gaseous NbF5(PMe3)⁺ (doublet, in loosely held pieces, cation of: pentafluoro(trimethylphosphine)niobium) was studied in ωB97X-D3(BJ), where its shortest d(Nb–F) equals 1.830 angstrom and its Nb–P interatomic distance equals 5.133 angstrom.